compound	symmetry	case	method	remark	result
LuAgZn2	Fm-3m, #225	-	DFT-HSE06	-	N(E) within ~0.2 eV of EF 0.310 states/eV per atom; average Fermi velocity 7.897 10⁵ m/s
PdPtSb2	P-3m1, #164	-	AM05	-	N(E) within ~0.2 eV of EF 0.482 states/eV per atom
L21 CrCo2Al	-	-1% equibiaxial strain in (001)	PBEsol+SOC	-	N(E) within ~0.2 eV of EF 1.021 states/eV per atom; maximum local spin moment 1.505 Bohr magnetons; largest single-atom μ_orb (magnitude) 0.012 Bohr magnetons
Co2AlSi2	P-3m1	-	r2SCAN+SOC	-	N(E) within ~0.2 eV of EF 0.286 states/eV per atom
NbRuNiCu	Pmmm, #47	-	DFT (LDA)	doubtful: the average over energy may be far from the value at the Fermi level itself, and can even change the other way	N(E) within ~0.2 eV of EF 0.267 states/eV per atom
Cr5Ru3	P4/mmm, #123	-	DFT-PBEsol	-	N(E) within ~0.2 eV of EF 1.358 states/eV per atom
alpha-Sn	Fd-3m, #227	+2% equibiaxial strain in (111)	DFT (LDA)	-	N(E) within ~0.2 eV of EF 0.107 states/eV per atom
ScPd2	Fddd, #70	-	DFT-HSE06	-	N(E) within ~0.2 eV of EF 0.361 states/eV per atom
Pd3Al	Pm-3m	-	SCAN	-	N(E) within ~0.2 eV of EF 0.770 states/eV per atom; average Fermi velocity 3.676 10⁵ m/s
Sc2Cd2C	R-3m, #166	-	r2SCAN+D3(BJ)+SOC	-	N(E) within ~0.2 eV of EF 0.533 states/eV per atom
Ga3PBi2	P3m1, #156	-	DFT-PBEsol	-	N(E) within ~0.2 eV of EF 0.132 states/eV per atom; G_VRH 24.16 GPa; Young's modulus (Voigt–Reuss–Hill average) 62.29 GPa; C11 83.02 GPa; C12 34.82 GPa; C13 27.81 GPa
La3YBi4	Cmmm, #65	[100]–[001] shear strain: +2.25%	r2SCAN+SOC	-	N(E) within ~0.2 eV of EF 0.139 states/eV per atom; strain energy 3.004 meV/atom; shear stress 1.210 GPa
MoNi5	P-62m, #189	-	DFT-HSE06	-	N(E) within ~0.2 eV of EF 0.593 states/eV per atom; G_VRH 73.99 GPa; Young's modulus (Voigt–Reuss–Hill average) 201.4 GPa; C11 360.3 GPa; C12 207.9 GPa; C13 152.0 GPa
ZrCuAl2	P4/mmm, #123	-	optB88-vdW	-	N(E) within ~0.2 eV of EF 0.393 states/eV per atom; average Fermi velocity 5.430 10⁵ m/s
Sc2IrZn	Fm-3m, #225	-	LAK	-	N(E) within ~0.2 eV of EF 0.502 states/eV per atom; average Fermi velocity 5.424 10⁵ m/s
YZrB4	Immm, #71	-	MS2	-	N(E) within ~0.2 eV of EF 0.208 states/eV per atom